cobalt(243) surface in Fm-3m, miscut from (111), without reconstruction / LDA on rescaled PBEsol geometries (remark: not checked against measurements) / work function 4.96 eV; vs experimental value: Co (fcc, Fm-3m): work function = 5 eV